Computed values

orthorhombic Ba5As2OS (space group Cmc2_1) by r²SCAN+rVV10 shifted to the HSE06 gap => n_a(589 nm) 2.87, b-axis refractive index at 589 nm 3.11, index of refraction along c at a wavelength of 589 nm 3.04
triclinic AgWCl6 (space group P-1) by r²SCAN+U+rVV10 shifted to the HSE06 gap => refractive index (589 nm, 37° from c) 2.34, refractive index (589 nm, 53° from c) 2.47, principal refractive index at 589 nm (37° from a) 2.70
UOCl2 (space group Pbam) by r²SCAN+U shifted to the HSE06 gap => n_a(589 nm) 1.98, b-axis refractive index at 589 nm 2.02, index of refraction along c at a wavelength of 589 nm 2.04
orthorhombic Ba2BePuS5 (space group Cmc2_1) by r²SCAN+rVV10 shifted to the HSE06 gap => n_a(589 nm) 2.63, b-axis refractive index at 589 nm 2.61, index of refraction along c at a wavelength of 589 nm 2.40
tetragonal Fr2IF (space group P4/nmm) by r²SCAN shifted to the HSE06 gap + spin-orbit coupling => RI at 589 nm (polarization ⊥ c) 1.75, index of refraction along c at a wavelength of 589 nm 1.74
kurnakovite (MgB3O3(OH)5·5H2O) by r²SCAN+rVV10 shifted to the HSE06 gap => principal refractive index at 589 nm (24° from a) 1.50, refractive index (589 nm, 32° from c) 1.52, index of refraction at 589 nm for light polarized almost perpendicular to the ac-plane 1.53
Bi4Ru6O19 (space group P1) by r²SCAN shifted to the HSE06 gap => principal refractive index at 589 nm (47° from a) 2.56, refractive index (589 nm, 29° from c) 2.74, index of refraction at 589 nm for light polarized almost perpendicular to the ac-plane 2.75
langasite-type Sr3Al3TaSi2O14 by r²SCAN shifted to the HSE06 gap => RI at 589 nm (polarization ⊥ c) 1.73, index of refraction along c at a wavelength of 589 nm 1.75